Crystal, Space group, System, expt., Theory, CBM depth below vacuum [eV]
Ga2AlAsSb2(010), Imm2, 6.4 Å thick, -, PBE+D3(BJ), 4.7
LaCl3, -, "(0001) film, about 9 Å thick, with F for the outermost Cl", -, PBE, 2.7
In2ScAlAs4(11-20), P3m1, 10.6 Å thick, -, LDA, 4.0
H4NBr, P-43m, "(110) surface, 11.2 Å film", -, PBE+D3, 1.5
bismuth(III) iodide (BiI3), -, atomically thin sheet, -, PBE, 4.0
Ruddlesden-Popper Ba2SnO4, I4/mmm, "(001) surface, 6.6 Å film", -, HSE06@PBE, 1.0
baddeleyite (zirconium oxide), -, "(001) facet, 7.8 Å thick", ZrO2 (phase not stated): electron affinity = 2.4 eV, PBE0@PBE, 2.2
platinum disulphide (PtS2), P-3m1, "atomically thin sheet, thickness of 2 layers", -, HSE06, 4.6
disilicon dinitride oxide (Si2N2O), -, "thin film exposing the (010) face, approx. thickness 8 Å, As instead of the outermost N", -, PBE+D3, 4.0
TiSeS, -, atomically thin sheet, -, r2SCAN, 5.8
AlBN2(11-20), R3m, 5.7 Å thick, -, rev-vdW-DF2, 2.8
cesium hexaiodostannate(IV) double perovskite(111), -, 20.9 Å thick, -, AM05, 5.1
antifluorite dipotassium sulfide(111), -, 4.2 Å thick, -, PBE, 1.3
Ga2SeS, P-3m1, "atomically thin sheet, thickness of 2 layers", -, PBE, 4.0
SnSiO4(010), Cmmm, 6.4 Å thick, -, LDA, 6.3
KO3Br, R3m, "(11-20) surface, 8.9 Å film", -, r2SCAN+D3(BJ)-ATM, 2.2
InAl2PAs2(100), Imm2, 6.1 Å thick, -, HSE06@PBE, 4.6
MgZnTe2, Pmc21, "(110) surface, 11.6 Å film", -, HSE06@PBE, 3.3
YPb2TaO6(010), Amm2, 12.4 Å thick, -, PBE, 3.2
titanium(IV) oxide-B(110), -, 7.1 Å thick, "TiO2 (phase not stated): electron affinity = 4.8 eV (single crystal, (110) face, derived from measured work function minus bulk Fermi level depth, UPS and conductivity)", PBEsol, 4.5
CdHgSe2(11-20), P3m1, 4.3 Å thick, -, revPBE, 3.5
β-copper monochloride(10-10), -, 12.9 Å thick, -, PBE, 4.1
InAlPSb(11-20), R3m, 8.6 Å thick, -, r2SCAN, 3.9
Bi2Sb4Se3Te6, C2/m, "atomically thin sheet, 1L", -, PBEsol+D3(BJ), 4.2